r²SCAN predicts that Ba4Pu3MoO12 (Im-3m) has a minimum Mo–O interatomic distance of 2.05 Å, a minimum Pu–O interatomic distance of 2.16 Å and a minimum Ba–O interatomic distance of 3.05 Å.
r2SCAN+U gives AmVSi2O7 (C2, #5) a minimum Si–O interatomic distance of 1.61 Å, a minimum V–O interatomic distance of 1.96 Å and a minimum Am–O interatomic distance of 2.29 Å.